According to PET-OMat-S (machine-learned potential), HgCdGe2P3As (space group P1) has a shear modulus (Hill average) of 32.03 GPa, a Young's modulus (Hill average) of 81.50 GPa, a Poisson's ratio (Hill average) of 0.272, a longitudinal speed of sound in a polycrystal of 4.342 km/s, a transverse speed of sound in a polycrystal of 2.430 km/s and an elastic Debye temperature of 279.3 K.

At the optB88-vdW level, KNbSe2 (space group P63/mmc) shows a shear modulus (Hill average) of 39.05 GPa, a Young's modulus (Hill average) of 96.40 GPa, an elastic constant C11 of 110.3 GPa, an elastic constant C12 of 37.73 GPa and an elastic constant C13 of 30.81 GPa.